Computed values

At the HSEsol level, NaLiTl₂Te₄ (I4̄2m, #121) shows a calculated least direct gap of 0.82 eV and a density of 6.33 g/cm³.
According to hybrid DFT (HSE06), cobalt phosphosulfide (Pca2₁, #29) has a calculated least direct gap of 2.55 eV.
According to hybrid DFT (HSE06), dolomite-type BaTi(BO3)2 (R-3) has a calculated least direct gap of 4.37 eV, a density of 4.16 g/cm³ and an energy above competing phases of 1 meV/atom.
At the hybrid DFT (HSE06) level, AgNO (C2/m, #12) shows a calculated least direct gap of 3.04 eV.
According to DFT (r2SCAN), MnFeO₂ (R3̄m, #166) has a calculated least direct gap of 0.61 eV.
At the hybrid DFT (HSE06) level, anatase titanium dioxide (I4₁/amd, #141) shows a calculated least direct gap of 3.99 eV. Measurements on it find a smallest direct gap of 3.5 eV (anatase).
According to hybrid DFT (HSE06), In₂SnBr₆ (R3, #146) has a calculated least direct gap of 3.22 eV and a calculated band gap with spin-orbit coupling of 2.67 eV.
At the hybrid DFT (HSE06) level, spinel zinc gallate shows a calculated least direct gap of 4.60 eV, a density of 6.17 g/cm³ and an energy above competing phases of -51 meV/atom. Experiment gives it a density of 6.1544 g/cm³.
According to r²SCAN+U, Ba₂CaMoO₆ (C2/m, #12) has a calculated least direct gap of 2.64 eV.
At the r²SCAN+rVV10 level, VOF (P21/c) shows a calculated least direct gap of 1.71 eV.
According to DFT (r2SCAN), PbMn2O4 (Ama2) has a calculated least direct gap of 1.51 eV.
At the hybrid DFT (HSE06) level, CuTe₂Cl (P2₁, #4) shows a calculated least direct gap of 1.77 eV.
According to hybrid DFT (HSE06), Rb4Hf3O8 (R-3m) has a calculated least direct gap of 4.44 eV.
At the hybrid DFT (HSE06) level, BiSb₂Se₂ (C2/m, #12) shows a calculated least direct gap of 0.50 eV.
At the r²SCAN+D4 level, SCl4 (I-43m) shows a calculated least direct gap of 2.88 eV.
According to hybrid DFT (HSE06), Cu₂AlBS₄ (I4̄, #82) has a calculated least direct gap of 3.00 eV.